First-principles data

Within DD-PBE0 on HSE06 geometries, a substitutional W impurity at the Ti site in rutile titanium dioxide [#136] (charge +1, spin 1/2, about D2h symmetry, nucleus: Ti with 6 O at 1.93 to 1.99 Å, 2.98 Å from the atom with the most spin, mean of 2 alike) (remark: not checked against measurements) is found to have a quadrupole coupling eQVzz/h of ⁴⁷Ti of -13.3 MHz.